First-principles data

## Cl-doped cubic SrTiO3 (Pm-3m) with 2.08% of the O sites substituted (1.0×10²¹ cm⁻³), without spin-orbit coupling, periodic arrangement of neutral dopant atoms, undoped bulk r2SCAN cell dimensions
LAK on r2SCAN geometries results
remark: not checked against measurements; forms that distort the whole host were lower
dopant scattering potential for electrons (rms matrix element times cell volume, between states 0.80 Å⁻¹ apart and 0.09 eV from the band edge): 10 eV Å³

## S-doped cubic BN (F-43m) with 3.12% of the N sites substituted (2.7×10²¹ cm⁻³), without spin-orbit coupling, periodic arrangement of neutral dopant atoms, undoped bulk r2SCAN cell dimensions
HSE06 on r2SCAN geometries results
remark: not checked against measurements
dopant scattering potential for electrons (rms matrix element times cell volume, between states 1.74 Å⁻¹ apart and 0.00 eV from the band edge): 13 eV Å³

## SnO2 (P42/mnm) with As on 2.08% of the Sn sites (5.7×10²⁰ cm⁻³), periodic array of neutral dopants, at the undoped r2SCAN lattice, no spin-orbit coupling
LAK on r2SCAN geometries results
remark: not checked against measurements
dopant scattering potential for electrons (rms matrix element times cell volume, between states 0.57 Å⁻¹ apart and 1.07 eV from the band edge): 250 eV Å³